{"formula": "Ni2SnSb", "sg": "P-6m2", "case": "+1.5% biaxial strain in the (11-20) plane", "xc": "DFT-PBEsol", "reflectance (589 nm) [%]": 54.92, "refractive index n (λ = 589 nm)": 2.519, "k (589 nm)": 3.157, "refractive index n (λ = 193 nm)": 1.131, "k (193 nm)": 2.153}
{"formula": "NiRu7", "sg": "P-6m2, hexagonal", "xc": "mTASK", "reflectance (589 nm) [%]": 68.57, "refractive index n (λ = 589 nm)": 4.867, "k (589 nm)": 5.246, "refractive index n (λ = 193 nm)": 0.792, "k (193 nm)": 2.727}
{"formula": "Mg2Y3", "sg": "P4/mmm, tetragonal", "case": "at 6 GPa", "xc": "DFT-PBEsol", "reflectance (589 nm) [%]": 56.52, "k (589 nm)": 3.398, "k (193 nm)": 1.671}
{"formula": "InSb", "sg": "Cmcm, orthorhombic", "case": "at 4 GPa", "xc": "r²SCAN+D4", "reflectance (589 nm) [%]": 71.74, "refractive index n (λ = 589 nm)": 3.904, "k (589 nm)": 5.587, "refractive index n (λ = 193 nm)": 0.715, "k (193 nm)": 2.253, "measured": "InSb (F-43m) at ambient pressure: refractive index = 3.99 (single crystal, at 4300 nm)"}
{"formula": "T′-La2CuO4", "case": "+1.8% [001]/[110] shear strain", "xc": "DFT-PBEsol", "reflectance (589 nm) [%]": 9.864, "refractive index n (λ = 589 nm)": 1.874, "k (589 nm)": 0.237, "refractive index n (λ = 193 nm)": 2.337, "k (193 nm)": 1.166}
{"formula": "CoPdSi", "sg": "P4/nmm, tetragonal", "xc": "AM05", "reflectance (589 nm) [%]": 48.22, "refractive index n (λ = 589 nm)": 3.965, "k (589 nm)": 2.445, "refractive index n (λ = 193 nm)": 1.730, "k (193 nm)": 1.899}
{"formula": "KMgIrCl6", "sg": "P312, trigonal", "case": "using the RbMgIrCl6 cell parameters", "xc": "DFT-HSE06", "reflectance (589 nm) [%]": 8.418, "refractive index n (λ = 589 nm)": 1.817, "k (589 nm)": 0.000, "refractive index n (λ = 193 nm)": 2.298, "k (193 nm)": 1.017}
{"formula": "In2B3N3P2", "sg": "I-4m2, tetragonal", "xc": "DFT-PBEsol", "reflectance (589 nm) [%]": 62.90, "refractive index n (λ = 193 nm)": 1.365, "k (193 nm)": 1.600}
{"formula": "W2RuCo3", "sg": "R-3m, rhombohedral", "xc": "DFT-r2SCAN", "remark": "doubtful: the cells may be in different spin or electronic states, so their differences needn't come from the stated change", "reflectance (589 nm) [%]": 64.19, "refractive index n (λ = 589 nm)": 3.305}
{"formula": "Rb2SbSeCl5", "sg": "I4mm, tetragonal", "xc": "LAK", "reflectance (589 nm) [%]": 8.698, "refractive index n (λ = 589 nm)": 1.836, "k (589 nm)": 0.031, "refractive index n (λ = 193 nm)": 2.387, "k (193 nm)": 1.069}
{"formula": "Nb", "sg": "Im-3m", "case": "+1.6% biaxial strain in the (110) plane, other dimensions held", "xc": "rev-vdW-DF2", "reflectance (589 nm) [%]": 55.43, "refractive index n (λ = 589 nm)": 3.361, "k (589 nm)": 3.338, "refractive index n (λ = 193 nm)": 0.644, "k (193 nm)": 2.591, "measured": "unstrained Nb (Im-3m): refractive index = 2.26 (at 472 nm, bulk sample)"}
{"formula": "antiperovskite Sc3InN", "sg": "Pm-3m, cubic", "case": "[001] axis strained by +1.5%, remaining dimensions unchanged", "xc": "mBEEF", "reflectance (589 nm) [%]": 46.20, "refractive index n (λ = 589 nm)": 3.807, "k (589 nm)": 2.280, "refractive index n (λ = 193 nm)": 1.080, "k (193 nm)": 2.070}
{"formula": "L12 Pd3Sn", "sg": "Pm-3m, cubic", "case": "biaxially strained by +3% in the (111) plane, cell otherwise fixed", "xc": "DFT-PBEsol", "reflectance (589 nm) [%]": 69.30, "refractive index n (λ = 589 nm)": 2.898, "k (589 nm)": 4.749, "refractive index n (λ = 193 nm)": 1.261, "k (193 nm)": 1.755}
{"formula": "Zr2TiPd2Ni2As4", "sg": "Pm, monoclinic", "case": "biaxially strained by +3% in the (001) plane, cell otherwise fixed", "xc": "DFT-PBEsol", "reflectance (589 nm) [%]": 51.74, "refractive index n (λ = 589 nm)": 3.482, "k (589 nm)": 2.962, "refractive index n (λ = 193 nm)": 1.737, "k (193 nm)": 2.144}
{"formula": "NbRu3", "sg": "I4/mmm, tetragonal", "case": "using the NbAl3 cell parameters", "xc": "DFT-PBEsol", "reflectance (589 nm) [%]": 71.36, "refractive index n (λ = 589 nm)": 3.011, "k (589 nm)": 5.095, "refractive index n (λ = 193 nm)": 0.770, "k (193 nm)": 2.505}
{"formula": "In2Ga2NAs3", "sg": "P3m1, trigonal", "xc": "v2-sregTM", "reflectance (589 nm) [%]": 32.30, "refractive index n (λ = 589 nm)": 3.538, "k (589 nm)": 0.560, "refractive index n (λ = 193 nm)": 1.349, "k (193 nm)": 2.424}
{"formula": "CuAu-type CuInS2", "case": "+0.5% uniaxial strain parallel to [110]", "xc": "r²SCAN0", "reflectance (589 nm) [%]": 23.29, "refractive index n (λ = 589 nm)": 2.864, "k (589 nm)": 0.041, "refractive index n (λ = 193 nm)": 2.959, "k (193 nm)": 1.328, "measured": "unstrained CuInS2 (chalcopyrite, I-42d): refractive index = 2.6"}
{"formula": "TaFeGa5", "sg": "P4/mmm, tetragonal", "case": "(001) plane strained biaxially by -1.5%", "xc": "DFT-r2SCAN", "reflectance (589 nm) [%]": 49.23, "refractive index n (λ = 589 nm)": 3.350, "k (589 nm)": 2.733, "refractive index n (λ = 193 nm)": 1.637, "k (193 nm)": 3.183}
{"formula": "ordered Cd0.75Hg0.25S", "sg": "R3m, rhombohedral", "case": "(11-20) plane strained biaxially by +3%", "xc": "MN15", "reflectance (589 nm) [%]": 16.23, "refractive index n (λ = 589 nm)": 2.350, "k (589 nm)": 0.000, "refractive index n (λ = 193 nm)": 2.348, "k (193 nm)": 0.855}
{"formula": "ordered HgSe0.75S0.25", "sg": "Cc, monoclinic", "xc": "HSE12", "remark": "doubtful: the cells may differ in a second way, such as a distortion that only some of them made, so their differences needn't come from the stated change", "reflectance (589 nm) [%]": 24.98}
{"formula": "KCrOsO6", "sg": "P312", "xc": "TM", "reflectance (589 nm) [%]": 22.46, "refractive index n (λ = 589 nm)": 2.687, "k (589 nm)": 0.518, "refractive index n (λ = 193 nm)": 1.520, "k (193 nm)": 0.643}
{"formula": "Ba3Sc2O7", "sg": "I4/mmm, tetragonal", "xc": "DFT-r2SCAN", "reflectance (589 nm) [%]": 1.318, "refractive index n (λ = 589 nm)": 1.134, "k (589 nm)": 0.207, "refractive index n (λ = 193 nm)": 2.459, "k (193 nm)": 0.745}
{"formula": "Sr2LuInTe4", "sg": "P2/m, monoclinic", "case": "at 1 GPa", "xc": "DFT-r2SCAN", "reflectance (589 nm) [%]": 30.72, "refractive index n (λ = 589 nm)": 3.399, "k (589 nm)": 0.521, "refractive index n (λ = 193 nm)": 1.191, "k (193 nm)": 2.149}
{"formula": "Ca2TiBiO6", "sg": "R3, rhombohedral", "case": "using the Ca2SnBiO6 cell parameters", "xc": "DFT-r2SCAN", "reflectance (589 nm) [%]": 18.57, "refractive index n (λ = 589 nm)": 1.731, "k (589 nm)": 1.022, "refractive index n (λ = 193 nm)": 1.934, "k (193 nm)": 1.250}
{"formula": "Mg3AuAg2", "sg": "P4/mmm, tetragonal", "xc": "DFT-r2SCAN", "reflectance (589 nm) [%]": 77.14, "refractive index n (λ = 589 nm)": 1.827, "k (589 nm)": 4.897, "refractive index n (λ = 193 nm)": 0.715, "k (193 nm)": 1.363}
{"formula": "CrTi3C2N2", "sg": "P-6m2, hexagonal", "xc": "DFT-PBEsol", "reflectance (589 nm) [%]": 47.12, "refractive index n (λ = 589 nm)": 3.553, "k (589 nm)": 2.479, "refractive index n (λ = 193 nm)": 1.992, "k (193 nm)": 1.837}
{"formula": "CaZnCdSeO6", "sg": "R3, rhombohedral", "xc": "B3PW91", "reflectance (589 nm) [%]": 10.15, "refractive index n (λ = 589 nm)": 1.935, "k (589 nm)": 0.000, "refractive index n (λ = 193 nm)": 2.012, "k (193 nm)": 0.369}
{"formula": "ZrPt6Cu", "sg": "P4/mmm, tetragonal", "case": "at 4 GPa", "xc": "DFT-PBEsol", "reflectance (589 nm) [%]": 60.01, "refractive index n (λ = 589 nm)": 4.547, "k (589 nm)": 3.836, "refractive index n (λ = 193 nm)": 1.349, "k (193 nm)": 1.862}
{"formula": "MgBi2O6", "sg": "P42/mnm", "xc": "rMS-RPBEl", "reflectance (589 nm) [%]": 20.99, "refractive index n (λ = 589 nm)": 2.564, "k (589 nm)": 0.528, "refractive index n (λ = 193 nm)": 1.904, "k (193 nm)": 0.596}
{"formula": "As2SSe2", "sg": "C2/m, monoclinic", "xc": "MN12-SX", "reflectance (589 nm) [%]": 42.79, "refractive index n (λ = 589 nm)": 4.564, "k (589 nm)": 0.977, "refractive index n (λ = 193 nm)": 1.284, "k (193 nm)": 2.202, "measured": "As2SSe2 (amorphous): refractive index = 2.7 (at 1550 nm)"}
{"formula": "Pt2Si3", "sg": "P63/mmc, hexagonal", "xc": "DFT-PBEsol", "reflectance (589 nm) [%]": 48.31, "refractive index n (λ = 589 nm)": 2.989, "k (589 nm)": 2.687, "k (193 nm)": 2.051}
{"formula": "Mo4NiGaC2", "sg": "P-6m2, hexagonal", "case": "using the V4NiGaC2 cell parameters", "xc": "DFT-PBEsol", "reflectance (589 nm) [%]": 54.93, "refractive index n (λ = 589 nm)": 3.023, "k (589 nm)": 3.263, "refractive index n (λ = 193 nm)": 2.075, "k (193 nm)": 2.508}